{"compound": "In2Si2O7", "space_group": "C2/m", "system": "(110) surface, 5.2 Å film", "method": "PW91", "ionization potential [eV]": 7.2}